[SevenNet-l3i5 (machine-learned potential)] tetragonal Ta4FeP (space group P4/mcc, No. 124), -1.2% (001) biaxial strain: cell volume per atom = 16 Å³ per atom
[PBEsol] tetragonal SrCaFe2O4 (space group I4/mmm, No. 139): cell volume per atom = 12 Å³ per atom